Simulation summary

zinc silicate (Zn2SiO4) (space group Pbca), carriers: electrons by HSE06 -> minimum eigenvalue of the electron effective mass tensor at the HSE06 level 0.37 mₑ, me* (HSE06, heaviest direction) 0.41 mₑ, assured electron DOS mass mde calculated with the HSE06 hybrid functional 0.38 mₑ, electron complexity factor (HSE06) 1, assured Nv*K* for electrons (HSE06) 1, HSE06 minimum direct CB1–CB2 splitting near the CBM 1.56 eV
HfSnO4 (space group P2/c), carriers: electrons by HSE06 -> minimum eigenvalue of the electron effective mass tensor at the HSE06 level 0.39 mₑ, me* (HSE06, heaviest direction) 0.84 mₑ, assured electron DOS mass mde calculated with the HSE06 hybrid functional 0.48 mₑ, electron complexity factor (HSE06) 1, assured Nv*K* for electrons (HSE06) 1, HSE06 minimum direct CB1–CB2 splitting near the CBM 1.23 eV